First-principles data

Calculations on Ni3Si4Ti2 (P-3m1, No. 164) with DFT (r2SCAN) yield an electronic density of states near the Fermi level (within about 0.4 eV) of 0.381 states/eV per atom.
Calculations on GaRhY (Pnma, No. 62) with DFT (r2SCAN) yield an electronic density of states near the Fermi level (within about 0.4 eV) of 0.560 states/eV per atom.
Calculations on Sn substituting for Ga (13-fold site) in YRuCo2Ga4 (R-3m) (1 in 16) with DFT (r2SCAN) yield an electronic density of states near the Fermi level (within about 0.4 eV) of 0.516 states/eV per atom.
With DFT (r2SCAN), we obtain for a neutral Si vacancy (site 6 of 6) in SnSi3C2Ge2 (Pm) (32-atom cell) an electronic density of states near the Fermi level (within about 0.4 eV) of 0.129 states/eV per atom.
Calculations on AgCu4Ni2Pt (Pmm2, No. 25) with r2SCAN+rVV10 yield an electronic density of states near the Fermi level (within about 0.4 eV) of 0.762 states/eV per atom.
With hybrid DFT (HSE06), we obtain for O_{N} (next to 3 Ca and 3 Nb) in Ca4HfN8Nb3 (R-3m, No. 166) (doped with 12.5% oxygen) an electronic density of states near the Fermi level (within about 0.4 eV) of 0.265 states/eV per atom.
Calculations on neutral Se_{i} in PtSe8Sn2Ti (P1, No. 1) (24-site supercell) with optB88-vdW yield an electronic density of states near the Fermi level (within about 0.4 eV) of 0.298 states/eV per atom.
Calculations on neutral Vac_{Nb} in MoNb6Sn (Pm-3, No. 200) (32-site supercell) with hybrid DFT (HSE06) yield an electronic density of states near the Fermi level (within about 0.4 eV) of 0.648 states/eV per atom.
Calculations on CoHfRuSc (F-43m, No. 216) with DFT (r2SCAN) (remark: doubtful: the cells may be in different spin or electronic states, so their differences needn't come from the stated change) yield an electronic density of states near the Fermi level (within about 0.4 eV) of 0.413 states/eV per atom.
With hybrid DFT (HSE06), we obtain for Pt_{Ni} in BMg2Ni3 (R-3m, No. 166) (1 of 12 replaced) an electronic density of states near the Fermi level (within about 0.4 eV) of 0.287 states/eV per atom.
Calculations on Ag14AuZn (Amm2, No. 38) with AM05 yield an electronic density of states near the Fermi level (within about 0.4 eV) of 0.250 states/eV per atom.
With DFT (PBEsol), we obtain for Si substituting for C in hexagonal WC (P-6m2) (12.5% Si) an electronic density of states near the Fermi level (within about 0.4 eV) of 0.204 states/eV per atom.
Calculations on O substituting for N (site 3 of 5) in Hf3Nb4C2N5 (P1) (1 in 10) with DFT (r2SCAN) (remark: doubtful: the cells may differ in a second way, such as a distortion that only some of them made, so their differences needn't come from the stated change) yield an electronic density of states near the Fermi level (within about 0.4 eV) of 0.279 states/eV per atom.
With DFT (PBEsol), we obtain for PbSe3Sn (C2, No. 5) an electronic density of states near the Fermi level (within about 0.4 eV) of 0.257 states/eV per atom.
With hybrid DFT (HSE06), we obtain for D03 CoFe3 (Fm-3m, No. 225) an electronic density of states near the Fermi level (within about 0.4 eV) of 0.413 states/eV per atom, a degree of spin polarisation around E_F of -60.47 % and a largest local spin magnetic moment μ_spin of 2.989 μB.
Calculations on Cd_{Pt} in In2Pt (Fm-3m, No. 225) (1 of 8 replaced) with DFT (PBEsol) yield an electronic density of states near the Fermi level (within about 0.4 eV) of 0.404 states/eV per atom.
With optB88-vdW, we obtain for LiN2U (I4_1/amd, No. 141) an electronic density of states near the Fermi level (within about 0.4 eV) of 0.911 states/eV per atom, a degree of spin polarisation around E_F of 65.75 % and a largest local spin magnetic moment μ_spin of 1.023 μB.
Calculations on Hg_{Au} in Au2Cu13 (P-1, No. 2) (1 of 4 replaced) with DFT (LDA) yield an electronic density of states near the Fermi level (within about 0.4 eV) of 0.286 states/eV per atom.
Calculations on Br_{Te} (site 1 of 3) in AlBa2Te4 (P2_1/m, No. 11) (1 of 16 replaced) with optPBE-vdW (remark: doubtful) yield an electronic density of states near the Fermi level (within about 0.4 eV) of 0.124 states/eV per atom.
With mBEEF, we obtain for Al4CaHf11N4 (Cm, No. 8) an electronic density of states near the Fermi level (within about 0.4 eV) of 0.493 states/eV per atom.
Calculations on GaMoNi14 (P4/mmm, No. 123) with DFT (PBEsol) yield an electronic density of states near the Fermi level (within about 0.4 eV) of 1.386 states/eV per atom, a degree of spin polarisation around E_F of -33.16 % and a largest local spin magnetic moment μ_spin of 0.682 μB.
With DFT (LDA), we obtain for Nb_{Ta} (6-fold site) in C5SiTa4Zr2 (Pm, No. 6) (1 of 8 replaced) an electronic density of states near the Fermi level (within about 0.4 eV) of 0.316 states/eV per atom.
Calculations on Al4RhSi2Sr (P4/mmm, No. 123) with DFT (r2SCAN) yield an electronic density of states near the Fermi level (within about 0.4 eV) of 0.218 states/eV per atom.
With WC, we obtain for Cu2GaNi3 (C2/m, No. 12) an electronic density of states near the Fermi level (within about 0.4 eV) of 0.513 states/eV per atom.
With BEEF-vdW, we obtain for neutral Bi_{As} (5-fold site) in Ag4As3Ba2Bi (P-4m2, No. 115) (30-site supercell) an electronic density of states near the Fermi level (within about 0.4 eV) of 0.295 states/eV per atom.
With DFT (PBEsol), we obtain for AgPd2Sn (Fm-3m, No. 225) an electronic density of states near the Fermi level (within about 0.4 eV) of 0.392 states/eV per atom, a Voigt–Reuss–Hill shear modulus of 24.41 GPa, a VRH-averaged elastic modulus E of 69.60 GPa, a C11 of 158.7 GPa, a C12 of 154.7 GPa and a C44 of 72.05 GPa.
Calculations on BiGe2InTe5 (P3m1, No. 156) with SCAN+rVV10 yield an electronic density of states near the Fermi level (within about 0.4 eV) of 0.290 states/eV per atom.
With optB86b-vdW, we obtain for Sn_{Si} (6-fold site) in Si7Zr10 (P-31m, No. 162) (1 of 21 replaced) an electronic density of states near the Fermi level (within about 0.4 eV) of 0.636 states/eV per atom.
Calculations on Cu_{Co} in CoNi (R-3m, No. 166) (doped with 25% copper) with DFT (r2SCAN) yield an electronic density of states near the Fermi level (within about 0.4 eV) of 0.969 states/eV per atom, a degree of spin polarisation around E_F of -70.84 %, a net spin magnetic moment per cell of 8.272 μB and a largest local spin magnetic moment μ_spin of 1.950 μB.
With DFT (PBEsol), we obtain for neutral Vac_{Mg} (next to 8 Mg, 2 Sc and 2 Zr) in Mg3ScZr2 (C2/m, No. 12) (36-site supercell) an electronic density of states near the Fermi level (within about 0.4 eV) of 0.947 states/eV per atom.
Calculations on neutral H_{i} in C3NSc8 (R-3m, No. 166) (48-site supercell) with HSE12s yield an electronic density of states near the Fermi level (within about 0.4 eV) of 0.365 states/eV per atom.
Calculations on ZrSi2 (C2/c) with optB88-vdW yield an electronic density of states near the Fermi level (within about 0.4 eV) of 0.274 states/eV per atom.